Computed values

compound	system	theory	remark	vertical level above valence band of 4H-SiC (charge 0 to -1) [eV]	relaxation energy after the vertical transition (charge 0 to -1) [eV]	vertical level above valence band of 4H-SiC (charge -1 to 0) [eV]	relaxation energy after the vertical transition (charge -1 to 0) [eV]	mass-weighted displacement ΔQ between the charge states (0/-1) [amu^½ Å]
Si vacancy near the 4H-SiC/nitrided SiO2 interface, polar faces	0.6 Å into the 4H-SiC from interface 1, the Si face, (0001), of 4H-SiC against nitrided SiO2, at a site bonded to 3 C + 1 N	HSE06 hybrid DFT	one site in one model; a metastable level; the defect moves or rebonds away from this site; a broken-symmetry spin state; this method missed its lab check; includes rebonding	3.06	0.79	0.31	1.97	12.0